CdSn3I6Br2 in C2/m by r2SCAN+rVV10 → Bader partial charge averaged over Cd sites 0.90 e, Bader partial charge averaged over Sn sites 1.06 e, Bader partial charge averaged over I sites -0.47 e, Bader partial charge averaged over Br sites -0.62 e
K3Ac2NpS6 in C2/m by r2SCAN+rVV10 → Bader partial charge averaged over K sites 0.81 e, Bader partial charge averaged over Ac sites 2.05 e, Bader partial charge averaged over Np sites 1.91 e, Bader partial charge averaged over S sites -1.40 e
TaIrCuAl in F-43m by DFT-r2SCAN → Bader partial charge averaged over Ta sites 1.40 e, Bader partial charge averaged over Ir sites -2.87 e, Bader partial charge averaged over Cu sites -0.38 e, Bader partial charge averaged over Al sites 1.86 e
GeAs2Te4 in R-3m by r2SCAN+rVV10 → Bader partial charge averaged over Ge sites 0.41 e, Bader partial charge averaged over As sites 0.19 e, Bader partial charge averaged over Te sites -0.20 e
Pd8AgAl2 in Immm by DFT-r2SCAN → Bader partial charge averaged over Pd sites -0.49 e, Bader partial charge averaged over Ag sites 0.11 e, Bader partial charge averaged over Al sites 1.91 e
Zr2NiRh in Amm2 by DFT-r2SCAN → Bader partial charge averaged over Zr sites 1.52 e, Bader partial charge averaged over Ni sites -1.31 e, Bader partial charge averaged over Rh sites -1.74 e
NiPtSb in P2_1/m by DFT-r2SCAN → Bader partial charge averaged over Ni sites 0.01 e, Bader partial charge averaged over Pt sites -0.62 e, Bader partial charge averaged over Sb sites 0.62 e
Cs2SeBr6 in Fm-3m by r2SCAN+rVV10 → Bader partial charge averaged over Cs sites 0.85 e, Bader partial charge averaged over Se sites 0.87 e, Bader partial charge averaged over Br sites -0.43 e
La2Zn3Ga in Fmmm by DFT-r2SCAN → Bader partial charge averaged over La sites 1.42 e, Bader partial charge averaged over Zn sites -0.62 e, Bader partial charge averaged over Ga sites -0.98 e
YNbGe in I4/mmm by DFT-r2SCAN → Bader partial charge averaged over Y sites 1.51 e, Bader partial charge averaged over Nb sites 0.38 e, Bader partial charge averaged over Ge sites -1.89 e
YMg2Pd4In in R-3m by DFT-r2SCAN → Bader partial charge averaged over Y sites 1.70 e, Bader partial charge averaged over Mg sites 1.57 e, Bader partial charge averaged over Pd sites -1.31 e, Bader partial charge averaged over In sites 0.41 e
Na2SrCoV2O8 in P21/c by r2SCAN+U → Bader partial charge averaged over Na sites 0.89 e, Bader partial charge averaged over Sr sites 1.67 e, Bader partial charge averaged over Co sites 1.48 e, Bader partial charge averaged over V sites 2.25 e, Bader partial charge averaged over O sites -1.18 e
MgMnV2O6 in C2/c by r2SCAN+U → Bader partial charge averaged over Mg sites 1.77 e, Bader partial charge averaged over Mn sites 1.62 e, Bader partial charge averaged over V sites 2.10 e, Bader partial charge averaged over O sites -1.26 e
LaMgNiAl in Cmc2_1 by DFT-r2SCAN → Bader partial charge averaged over La sites 1.10 e, Bader partial charge averaged over Mg sites 1.40 e, Bader partial charge averaged over Ni sites -2.10 e, Bader partial charge averaged over Al sites -0.39 e
Cs2AgCeBr6 in Fm-3m by r2SCAN+U → Bader partial charge averaged over Cs sites 0.89 e, Bader partial charge averaged over Ag sites 0.57 e, Bader partial charge averaged over Ce sites 1.95 e, Bader partial charge averaged over Br sites -0.71 e
C7H6Cl2O3S in P-1 by r2SCAN+rVV10 → Bader partial charge averaged over C sites 0.41 e, Bader partial charge averaged over H sites 0.19 e, Bader partial charge averaged over O sites -1.22 e, Bader partial charge averaged over S sites 0.07 e, Bader partial charge averaged over Cl sites -0.21 e
ScCu4Zn8 in I4/mmm by DFT-r2SCAN → Bader partial charge averaged over Sc sites 1.58 e, Bader partial charge averaged over Cu sites -0.32 e, Bader partial charge averaged over Zn sites -0.04 e
Hf6Pd7Al16 in Fm-3m by DFT-r2SCAN → Bader partial charge averaged over Hf sites 1.12 e, Bader partial charge averaged over Pd sites -3.62 e, Bader partial charge averaged over Al sites 1.16 e
KGaBiH in P3m1 by r2SCAN+rVV10 → Bader partial charge averaged over K sites 0.79 e, Bader partial charge averaged over Ga sites 0.34 e, Bader partial charge averaged over Bi sites -0.62 e, Bader partial charge averaged over H sites -0.51 e
In6SbO12 in R-3 by DFT-r2SCAN → Bader partial charge averaged over In sites 2.00 e, Bader partial charge averaged over Sb sites 3.06 e, Bader partial charge averaged over O sites -1.25 e
La2GeRuO8 in C2 by DFT-r2SCAN → Bader partial charge averaged over La sites 2.24 e, Bader partial charge averaged over Ge sites 2.44 e, Bader partial charge averaged over Ru sites 2.23 e, Bader partial charge averaged over O sites -1.15 e
Mg3ZnO4 in Cmmm by DFT-r2SCAN → Bader partial charge averaged over Mg sites 1.75 e, Bader partial charge averaged over Zn sites 1.31 e, Bader partial charge averaged over O sites -1.64 e
PaTi6Sn4 in R-3m by DFT-r2SCAN → Bader partial charge averaged over Pa sites 1.34 e, Bader partial charge averaged over Ti sites 0.82 e, Bader partial charge averaged over Sn sites -1.57 e
Sb4O5F2 in P2_1/c by r2SCAN+rVV10 → Bader partial charge averaged over Sb sites 2.02 e, Bader partial charge averaged over O sites -1.29 e, Bader partial charge averaged over F sites -0.81 e